CaMgCd [P4/nmm], wavelength: 1000, thickness: 10 by DFT (PBEsol) → plasma energy (minimum over polarisation directions) 3.89 eV, intermediate principal plasma energy normalized to the largest 1, 1000 nm reflectivity 77 %, −ε1/ε2 at 1000 nm 0.78, perceptual lightness L* 88, a* (+ red, − green) 1
CaInNSr [Cmcm], wavelength: 1064, thickness: 10 by DFT (PBEsol) → plasma energy (minimum over polarisation directions) 0.64 eV, intermediate principal plasma energy normalized to the largest 0.79, 1064 nm reflectivity 51 %, −ε1/ε2 at 1064 nm 0.00, perceptual lightness L* 72, a* (+ red, − green) -4
BeCl2Te [I-4m2], wavelength: 2480, thickness: 10 by r2SCAN+rVV10 → plasma energy (minimum over polarisation directions) 0.00 eV, optical transmission window width above the lowest-energy plasmon 3.17 eV, 2480 nm reflectivity 76 %, −ε1/ε2 at 2480 nm 4.05, perceptual lightness L* 88, a* (+ red, − green) 0.00
Al4AuPd [I41/amd] by r2SCAN meta-GGA → plasma energy (minimum over polarisation directions) 7.80 eV, flat-surface solar absorptance 21 %, −ε1/ε2 at 633 nm 4.75, 633 nm reflectivity 90 %, visible light transmittance of a film 10 nm thick 70 %
CsBrF [P4/mmm] by r2SCAN meta-GGA → plasma energy (minimum over polarisation directions) 0.12 eV, flat-surface solar absorptance 65 %, −ε1/ε2 at 633 nm 2.09, 633 nm reflectivity 36 %, visible light transmittance of a film 10 nm thick 98 %
Al2Cu4Pd [I4/mmm], wavelength: 800, thickness: 10 by DFT (PBEsol) → plasma energy (minimum over polarisation directions) 6.78 eV, intermediate principal plasma energy normalized to the largest 1, 800 nm reflectivity 85 %, −ε1/ε2 at 800 nm 2.20, perceptual lightness L* 83, a* (+ red, − green) 2
ScSn3 [Cmcm], wavelength: 633, thickness: 10 by DFT (PBEsol) → plasma energy (minimum over polarisation directions) 3.53 eV, intermediate principal plasma energy normalized to the largest 0.98, 633 nm reflectivity 70 %, −ε1/ε2 at 633 nm 0.61, perceptual lightness L* 85, a* (+ red, − green) 2
N2TiZr [Fd-3m] by r2SCAN meta-GGA → plasma energy (minimum over polarisation directions) 7.02 eV, flat-surface solar absorptance 20 %, −ε1/ε2 at 633 nm 4.04, 633 nm reflectivity 88 %, ΔR between polarizations at 633 nm 0 points, intermediate principal plasma energy normalized to the largest 1
BCl2Hf2 [R-3m], wavelength: 633, thickness: 10 by r2SCAN+rVV10 → plasma energy (minimum over polarisation directions) 0.42 eV, 633 nm reflectivity 36 %, −ε1/ε2 at 633 nm 0.00, perceptual lightness L* 63, a* (+ red, − green) -2, b* 21
ZnBN [R-3m] by r2SCAN+rVV10 → plasma energy (minimum over polarisation directions) 0.01 eV, flat-surface solar absorptance 49 %, −ε1/ε2 at 633 nm 0.00, 633 nm reflectivity 39 %
FSZr [Pmmn] by r2SCAN+rVV10 → plasma energy (minimum over polarisation directions) 0.26 eV, flat-surface solar absorptance 60 %, −ε1/ε2 at 633 nm 0.00, 633 nm reflectivity 42 %
CaNaO6Ta2 [Cmmm] by r2SCAN+rVV10 → plasma energy (minimum over polarisation directions) 3.54 eV, flat-surface solar absorptance 50 %, −ε1/ε2 at 633 nm 0.00, 633 nm reflectivity 25 %